Calculated properties

According to AM05, the (11-20) surface plane of zinc silicon nitride (ZnSiN2) [R3m] (9.2 Å slab) has an EA of 4.17 eV.

At the HSE06@PBE level, the (100) surface of Na2CdSnTe4 [I-42m] (4.1 Å film) shows an EA of 3.89 eV.

According to HSE06@PBE, the (11-20) surface plane of w-boron nitride (6.4 Å slab) has an EA of 2.25 eV. When BN (cubic, F-43m) is measured, the electron affinity is -0.3 eV.

According to HSE06+D3(BJ), the (0001) surface plane of stannic oxide (SnO2) [P3_121] (6.3 Å slab) has an EA of 6.07 eV. As measured, SnO2 (P42/mnm) has an electron affinity of 4.5 eV.

According to GGA-PBE, the (11-20) surface plane of wurtzite zinc(II) selenide (10.1 Å slab) has an EA of 3.88 eV. When ZnSe (F-43m) is measured, the electron affinity is 4.09 eV (approximate value).

At the HSE level, the (11-20) surface of InGaSb2 [P3m1] (8.9 Å film) shows an EA of 3.63 eV.

At the HSE06@PBE level, the (10-10) surface plane of zinc(II) oxide (ZnO) (5.6 Å slab) shows an EA of 4.37 eV. When it is measured, the electron affinity is 4.6 eV (single crystal, (10-10) face, sputtered and annealed, extrapolated to time zero after annealing, ARUPS).

According to r²SCAN, the (010) surface of Ta2O5 [Pmmn] (19.5 Å film) has an EA of 4.42 eV. Measurements on Ta2O5 (phase not stated) find an electron affinity of 3.3 eV.